First-principles data

transition-state theory on r2SCAN+rVV10 (no better than guessing on published processes) run on TiN(111), with a full layer of O in the places of the next N, and H on one O in three versus amorphous HfO2 with 6.7 OH per nm², initial uptake of MoO2Cl2 after the inhibitor (dimethylamino)trimethylsilane (100 Pa; a layer with a one-molecule gap in each cell wherever it stays), precursor at 10 Pa (remark: this method missed its lab check on sticking probabilities; first steps on ideal surfaces, not a film's selectivity; one patch of a glass that a learned potential made; the limits are for a further step that takes 1 s or no time; this approach missed its lab check on selectivity; uptake on oxidised TiN is rough) finished: lower limit of log10 of the uptake rate on oxidised TiN over that on HfO2 (250 °C) = -1.5, upper limit of log10 of the uptake rate on oxidised TiN over that on HfO2 (250 °C) = 0.0